MACE-MPA-0 (machine-learned potential) gives PdSbTi6 (#200) a volume of 17 Å^3/atom.